First-principles data

Calculations on gaseous SiH3(OPh) (name: (phenoxy)silane) with binary-encounter-Bethe (BEB) theory on G0W0 levels//ωB97X-D3(BJ) (remark: not checked against measurements) yield a total electron-impact ionization cross section at 10 eV of 0.315 Å², a total electron-impact ionization cross section at 12 eV of 1.00 Å², a total electron-impact ionization cross section at 15 eV of 3.00 Å², a total electron-impact ionization cross section at 20 eV of 7.19 Å², a total electron-impact ionization cross section at 30 eV of 13.4 Å² and a total electron-impact ionization cross section at 50 eV of 18.5 Å².

Calculations on C_O–Cuᵢ in α-Al₂O₃ [R-3c, no. 167] (charge 0, spin 1/2, about C1 symmetry, nucleus: Al with 5 O at 1.87 to 2.04 Å and 1 C at 1.97 Å, 3.55 Å from the atom with the most spin) with HSE06 hybrid DFT yield a quadrupole coupling eQVzz/h of ²⁷Al of -13.3 MHz, a field-gradient asymmetry η of 0.16, a net spin on the atom (in its Voronoi cell) of 0.019 electrons, a net s spin on the atom (in its PAW sphere) of 0.005 electrons, a net p spin on the atom (in its PAW sphere) of 0.006 electrons and a net d spin on the atom (in its PAW sphere) of 0.004 electrons.